Simulation summary

HSE06 gives Au at the Co position (site 1 of 4) in Co4Si5 (P21/m, #11) (1 in 16) an electronic density of states near the Fermi level (within about 0.4 eV) of 0.106 states/eV per atom. HISS gives a neutral H interstitial in CuAu11Sr (P-1, #2) (26-atom cell) an electronic density of states near the Fermi level (within about 0.4 eV) of 0.205 states/eV per atom. TM gives a neutral Pt vacancy defect in PtIr3 (P4/mmm, #123) (48-atom cell) an electronic density of states near the Fermi level (within about 0.4 eV) of 1.068 states/eV per atom. r²SCAN gives Zr at the Y position in Y2C2Se (P-1, #2) (1 in 12) an electronic density of states near the Fermi level (within about 0.4 eV) of 0.284 states/eV per atom. HSE06 predicts that Ga substituting for Zn in La2Zn2In3 (P21/m) (1 in 8) (remark: doubtful: the average over energy may be far from the value at the Fermi level itself, and can even change the other way) has an electronic density of states near the Fermi level (within about 0.4 eV) of 0.306 states/eV per atom. r²SCAN gives Ru4Sc5ZrMg2 (I4/mmm, #139) an electronic density of states near the Fermi level (within about 0.4 eV) of 0.466 states/eV per atom and an energy of mixing ΔE_mix (reference states: MgSc3Ru2 and MgZr3Ru2, both in space group P4/mmm) of -36.54 meV per atom. r²SCAN predicts that Mo2NbTi (Fm-3m, #225) has an electronic density of states near the Fermi level (within about 0.4 eV) of 1.145 states/eV per atom. HSE12s gives Sb substituting for Ge in A15 V3Ge (Pm-3n) (1 in 8) (remark: doubtful: the cell isn't fully relaxed) an electronic density of states near the Fermi level (within about 0.4 eV) of 0.811 states/eV per atom. r2SCAN+rVV10 predicts that a neutral Fe vacancy in Fe4CoPd2Ni (P4/mmm) (32-atom cell) has an electronic density of states near the Fermi level (within about 0.4 eV) of 0.673 states/eV per atom, a spin polarization near E_F of -62.85 %, a cell spin magnetic moment of 58.23 μ_B and a maximum spin magnetic moment on a single atom of 3.223 μ_B. HSE06 predicts that O at the B position in dimanganese boride (I4/mcm, #140) (12.5% O) has an electronic density of states near the Fermi level (within about 0.4 eV) of 0.548 states/eV per atom. r²SCAN gives Ni9MnHf2 (P4/mmm, #123) an electronic density of states near the Fermi level (within about 0.4 eV) of 0.472 states/eV per atom, a spin polarization near E_F of -27.11 % and a maximum spin magnetic moment on a single atom of 3.813 μ_B. HSE06 predicts that Cu at the Pd position in PdMnNb2 (P4/mmm, #123) (1 in 8) has an electronic density of states near the Fermi level (within about 0.4 eV) of 0.464 states/eV per atom. HSE06 predicts that Sn substituting for In in InBi (P-6m2) (1 in 18) (remark: doubtful: the cells may differ in a second way, such as a distortion that only some of them made, so their differences needn't come from the stated change) has an electronic density of states near the Fermi level (within about 0.4 eV) of 0.452 states/eV per atom. r²SCAN gives a neutral Cu vacancy defect (site 1 of 4) in Cu9Pd2Pt (P4/mmm, #123) (48-atom cell) an electronic density of states near the Fermi level (within about 0.4 eV) of 0.399 states/eV per atom. PBEsol gives a neutral Ir-on-Rh antisite defect in Rh3Ir3Pu2B4 (P6/mmm, #191) (24-atom cell) an electronic density of states near the Fermi level (within about 0.4 eV) of 1.059 states/eV per atom, a spin polarization near E_F of 74.83 %, a cell spin magnetic moment of 20.84 μ_B and a maximum spin magnetic moment on a single atom of 4.819 μ_B. HSE06 predicts that Hf2Ti3Nb3C4 (P3m1) has an electronic density of states near the Fermi level (within about 0.4 eV) of 0.510 states/eV per atom. LDA gives Al2Zn2MgCa (P-3m1, #164) an electronic density of states near the Fermi level (within about 0.4 eV) of 0.386 states/eV per atom. LDA gives CoPdGe (P4/nmm, #129) an electronic density of states near the Fermi level (within about 0.4 eV) of 0.986 states/eV per atom, a spin polarization near E_F of -41.89 % and a maximum spin magnetic moment on a single atom of 0.532 μ_B. r²SCAN predicts that Pb3La5Se (P63/mcm, #193) has an electronic density of states near the Fermi level (within about 0.4 eV) of 0.645 states/eV per atom. HSE06 predicts that a neutral Ir-on-Cu antisite defect in CuIr3 (P4/mmm, #123) (32-atom cell) has an electronic density of states near the Fermi level (within about 0.4 eV) of 0.654 states/eV per atom. r2SCAN+SOC gives Lu substituting for Y in CaY2Al9 (R-3m) (1 in 8) an electronic density of states near the Fermi level (within about 0.4 eV) of 0.421 states/eV per atom. BEEF-vdW predicts that Mg at the Zn position in ZnCo2Zr (P4/mmm, #123) (1 in 8) has an electronic density of states near the Fermi level (within about 0.4 eV) of 0.359 states/eV per atom. MVS gives a neutral Si interstitial in Zn4CaSi3 (P4/mmm, #123) (32-atom cell) an electronic density of states near the Fermi level (within about 0.4 eV) of 0.183 states/eV per atom. HSE06 gives Ti at the Zr position in ZrHfB4 (P6/mmm, #191) (1 in 4) an electronic density of states near the Fermi level (within about 0.4 eV) of 0.086 states/eV per atom.